Calculated properties

With LAK on r²SCAN geometries, we obtain for an O atom (bonded to 2 In and 2 Zn; 3.00 Å from the defect) at an O vacancy with one H 2.3 Å away (charge -1; as H on metal; the missing O was bonded to 1 In and 3 Zn; the metals nearest to the vacant site are In at 1.9 Å, Zn at 2.0 Å, Zn at 2.2 Å, Zn at 2.2 Å and In at 3.0 Å) in amorphous In-Zn oxide (In:Zn = 1:1) (remark: such values missed their lab check; a learned potential made the glass; it may ionize in a larger cell; metals trap two of the electrons, and in HSE06 such forms are almost never as stable as charge +1; the sign means little, as η is near 1) a ¹⁷O quadrupole coupling C_Q (eQV_zz/h) of 1.66 MHz. With HSE06, we obtain for interstitial Ge in CaF2 [Fm-3m] (in the lowest form on its migration path) (remark: not checked against measurements) a V_rel (q = 0) of 35.9 Å3. With r²SCAN + T-matrix, we obtain for Ni on the B site (NiB) in zincblende boron phosphide [F4̄3m] (net charge +1 e) (remark: not checked against measurements; rough, as its electronic state depends on the k-points) a lowest-lying phonon scattering resonance frequency, phase-shift derived, sharp or broad of 4.3 THz. Calculations on a free-standing (100) film of 6 cation layers cut from non-polar orthorhombic (Pbcn) Hf0.5Zr0.5O2 (indexed on a 4.9 × 5.7 × 5.2 Å cell, Hf and Zr in alternate planes, with 1 × (O replaced by 2 F) on each face per 30 Å² cell) with LDA on r²SCAN+rVV10 geometries (remark: not checked against measurements; the bare film is only metastable) yield an E_sub per substitution of 2 F for one O on the pristine slab, using HF and producing H₂O (negative when energetically favoured) of -2.873 eV. With r²SCAN+rVV10, we obtain for the etch step (*N)2SiF2 + HF(g) + NH3(g) → (*N)SiF3 + *NH + NH3(g) (HF breaking the Si-N back bond, with NH3 as the proton's relay; once the site has reacted with 1 HF; the site also has a dative bond to *NH2) on (0001) surface of β-Si₃N₄ terminated by OH (6.0 nm⁻²) and NH (6.0 nm⁻²) (1.50 nm² supercell) (remark: a proton is already shared or passed in the adsorbed state; the surface is metastable, as it has a lower form) a vibrational zero-point term in the energy of co-adsorption of both unreacted molecules of 0.21 eV. Calculations on the elementary step Ir(acac)(CO)₂* → Ir(acac)(CO)* + CO* on the iridium (111) surface predosed with 23.0 B per nm² (1.61 nm² cell, acac: acetylacetonate) with r²SCAN+rVV10//rev-vdW-DF2 (remark: the same calculation in rev-vdW-DF2 missed its lab check on clean surfaces' barriers; the layer has a lower arrangement that the search missed; the barrier may be far too high, as the path may not begin at the reactant's lowest pose; the surface itself rearranges; the search may have missed a lower arrangement of the layer) yield an E_a from the adsorbed reactant of 0.81 eV and a transition-state energy referenced to the vapour-phase reactant of -2.02 eV. With ωB97M-V//r²SCAN+rVV10 with a CCSD(T) cluster correction, we obtain for the reaction O-Sb(OEt)2* + H → O-Sb(OEt)* + EtOH (ligand's removal by a hydrogen atom; following O-H* + Sb(OEt)3 → O-Sb(OEt)2* + EtOH; the grafted Sb is bonded to one O of the surface) on α-cristobalite SiO2(101) with 4.9 single silanols per nm² (1.63 nm² cell) (remark: not checked against measurements) a binding energy before reaction (negative if bound) of 0.00 eV, an energy of the separated products relative to the separated reactants of -0.75 eV, a reaction energy ΔE, separated reactants → adsorbed products (before desorption) of -1.57 eV and an E_des of the gaseous product of 0.82 eV. With PBEsol on r²SCAN geometries, we obtain for dissolved Bi in HfN [Fm-3m] (rich limits set by the pure elements or spontaneous vacancies, ignoring other compounds) (remark: the same calculation in r2SCAN missed its lab check) an activation energy for Hf-vacancy-mediated diffusion at equilibrium under Hf-rich conditions, referenced to the most stable site of 6.41 eV, a Hf-rich equilibrium activation enthalpy of diffusion via V_N, with its most stable site as the zero of energy of 4.33 eV, a N-rich equilibrium activation enthalpy of diffusion via V_Hf, with its most stable site as the zero of energy of 4.51 eV and an activation energy for N-vacancy-mediated diffusion at equilibrium under N-rich conditions, referenced to the most stable site of 10.02 eV. With LAK on r²SCAN geometries, we obtain for an In atom (bonded to 5 O and 1 H; to 5 O without the defect; 1.88 Å from the defect) at an O vacancy with one H 2.3 Å away (charge -1; as H on metal; the missing O was bonded to 1 Ga and 3 Zn; the metals nearest to the vacant site are Ga at 1.5 Å, Zn at 1.7 Å, Zn at 1.7 Å, Zn at 2.6 Å and In at 3.4 Å) in amorphous In-Ga-Zn oxide (In:Ga:Zn = 1:3:6) (remark: such values missed their lab check, which had only other elements; a learned potential made the glass; metals trap two of the electrons, and in HSE06 such forms are almost never as stable as charge +1) a QCC C_Q for In-115 of -104 MHz. Calculations on the reaction MoH2Cp2* → MoHCp2* + H* on Si-terminated tetragonal MoSi2(112) precovered with 3.0 (Cp) per nm² (1.65 nm² cell) with RPBE//rev-vdW-DF2 (remark: the search may have missed a lower arrangement of the layer; it binds differently on the clean surface) yield a change in apparent activation energy relative to the clean surface, both measured from the gas phase of 1.77 eV. Calculations on a freestanding 0.65 nm thick membrane with (0001) surface orientation, made of osmium (Os) [P6₃/mmc] (slab of 3 atomic layers, ordered F adlayer (7.7 atoms/nm²) on the top surface) with r2SCAN yield a density of states at the Fermi energy per conductor atom of 0.527 states/(eV atom). With rev-vdW-DF2, we obtain for Pd substituting for one Nb atom at a depth of 0.7 Å in Si-terminated NbSi₂(101̄2) a signed vertical distance of Pd above the clean slab's top atoms of -0.99 Å, an off-centre displacement of the palladium atom of 0.24 Å, a r(Pd–nearest Si) of 2.43 Å, a Bader charge of the palladium atom of -0.66 e and a largest host-lattice atomic displacement u_max of 0.78 Å. Calculations on Clᵢ diffusion in vanadium (V) [Im3̄m] with r²SCAN+rVV10 on rescaled r²SCAN geometries (remark: not checked against measurements; run without spin, though r2SCAN would give the crystal moments) yield a migration barrier for 3D diffusion without ZPE correction of 0.71 eV and a migration energy E_m for three-dimensional diffusion including r2SCAN ZPE of 0.69 eV. With HSE06, we obtain for interstitial O near the interface of amorphous HfO2 on amorphous InGaZn4O7 (0.3 Å into the amorphous HfO2 from interface 2, bonded to 1 O at charge +2, bonded to 1 Hf + 1 In + 1 Zn at charge -2) (remark: one site in one model; a metastable level; includes a wider rearrangement of the stack; not converged with the cell's size; this method missed its lab check; includes rebonding) a vertical defect level above the valence band edge of amorphous InGaZn₄O₇, charge state -2 to -1 of 0.38 eV, a Franck-Condon shift in the final state of the -2 → -1 charge transition of 1.39 eV and a ΔQ = (Σ m_i ΔR_i²)^½ between charge states -1 and -2 of 6.7 amu^½ Å. With r²SCAN-D4//ωB97X-D3(BJ), we obtain for the gas-phase dissociative electron attachment e⁻ + SbCl3(OMe2) → SbCl2(OMe2) + Cl⁻ (remark: not checked against measurements) a thermochemical threshold E_th(0 K) of -0.13 eV. With r²SCAN ΔSCF on r²SCAN+rVV10 geometries, we obtain for an O atom (bonded to Ru) of intact adsorbed RuO4 on adsorbate-free Pt (111) facet (surface coverage 0.94 nm⁻²) (remark: its lab check passed, but had no case like this; a charge-transfer final state, so the main line may lie higher) an E_B(O 1s) (E_F = 0, calibrated to one experimental line) of 529.03 eV. With one-shot HSE06 on r²SCAN+rVV10 orbitals and geometries, we obtain for an unsupported 6-cation-layer (100) slab cleaved from ferroelectric o-ZrO₂ (Pca21) (polar axis c, 1×2 cell, bare, doped with 1 N for O and 1 F for O per 51 Å² cell, dopants in the second cation layer) (remark: the same calculation in r2SCAN+rVV10 missed its lab check; the doped film is only metastable; the doped film is only metastable with the dopants in the middle) a seg. energy w.r.t. film centre (negative = favourable) of -0.120 eV per N. Calculations on substitutional CH on the Se site in freestanding single-layer 1T-HfSe₂ with HSE06 (remark: a shallow level, mostly set by the cell's size; depends on the cell's size; such values missed their lab check) yield a (0/−1) acceptor level above the valence band of 0.21 eV, a (0/−1) acceptor level below the conduction band of 1.15 eV and a (0/-1) charge transition level relative to the vacuum level of -5.93 eV. Calculations on La/Li-substituted BaTiO₃ in the perovskite structure (1 Ba-site La and 1 Ba-site Li per 8 f.u.) (stress-free P4mm cell, most stable atomic arrangement found) with r²SCAN+rVV10 (remark: not checked against measurements) yield an O-projected weight of the valence band edge of 0.99 and a proportion of the conduction band edge derived from titanium states of 0.97. With HSE06 on r²SCAN geometries, we obtain for a Zn atom (bonded to 4 O at 1.92 to 2.12 Å) in amorphous In-Ga-Zn oxide (In:Ga:Zn = 1:3:2) (defect-free, quenched sample 6) (remark: such values missed their lab check; a learned potential made the glass) a ⁶⁷Zn quadrupolar coupling constant C_Q of 31.8 MHz. Calculations on a Ge dangling bond (backed by two Si and one Ge) with B in place of the Ge near the interface of SiO2 on relaxed Si0.5Ge0.5(001) (depth in Si₀.₅Ge₀.₅ = 0.9 Å, relative to interface 1) with HSE06 (remark: one site in one model) yield a total spin magnetisation in charge state -1 of 1 μB, a B–Si bond length, the shortest bond of the B atom, in charge state -1 of 2.007 Å, an IAO partial charge on B (charge state -1) of -0.76 e and a Hirshfeld spin moment of the B atom carrying the most spin, charge state -1 of 0.48 μB. Calculations on Li on C's site in 3C-SiC [F-43m] (charge +1, 2 unpaired electrons, Li relaxed off the site, like an interstitial beside a vacancy, no free-carrier scattering, 1e20 defects/cm³) with HSE06 (partly with r²SCAN force constants) + T-matrix and Boltzmann transport (remark: the same calculation in r2SCAN missed its lab check on dopants that give free carriers; the defect's scattering is probably a little low; leaves out scattering by the defect's spin or reorientation; may not be converged in the phonon mesh; from a small supercell, whose images affect the defect strongly; rough, as a distortion around the defect is nearly unstable) yield a reduction in lattice thermal conductivity at 300 K of 83 % and a 1/κ_defective − 1/κ_pristine at 300 K of 9.3 m K/kW. With HSE06, we obtain for the N self-interstitial (Nᵢ) in c-boron nitride (N↑ − N↓ equivalent to 2 μB at q = +1 and 1 μB at q = 0) a ΔQ in the one-dimensional configuration coordinate diagram (+1/0) of 0.66 amu^½ Å and a largest atomic displacement between the +1 and 0 charge states of 0.07 Å. With RPBE on r²SCAN geometries, we obtain for Sn diffusion by exchange with a vacancy in zirconium monocarbide (ZrC) [Fm3̄m] (substitutional on the C site, paired with a C vacancy, chemical potentials limited by the elemental phases or spontaneous vacancy formation, competing compounds neglected) (remark: the same calculation in r2SCAN missed its lab check; diffusion in real samples may be far faster) an E_a for diffusion, equilibrium c_v, Zr-rich of 2.71 eV and an E_a for diffusion, equilibrium c_v, C-rich of 3.59 eV.